DFT (PBEsol) gives NaK2I3 in P-3m1, no. 164 a bulk modulus of 14 GPa.
DFT (PBEsol) predicts that NiCuGa in Amm2, no. 38 has a bulk modulus of 132 GPa.
DFT (PBEsol) gives V2Pd in P4/nmm, no. 129 a bulk modulus of 201 GPa.
DFT (r2SCAN) predicts that Al6PAs4Sb in Pmm2, no. 25 has a bulk modulus of 74 GPa.
SevenNet-l3i5 (machine-learned potential) predicts that SrZrP2O8 in C2/m, no. 12 has a bulk modulus of 62 GPa.
DFT (PBEsol) gives WNi2 in Immm, no. 71 a bulk modulus of 279 GPa.
SevenNet-0 (machine-learned potential) predicts that ZrTiFe4 in F-43m, no. 216 has a bulk modulus of 159 GPa.
PET-MAD-S 1.6 (machine-learned potential) predicts that Ti2Al3 in P4/m, no. 83 has a bulk modulus of 104 GPa.